1. LiAg₃O₂ [#72]: HSE06 + SOC intrinsic carrier density at 900 K 1.6e+15 per cm³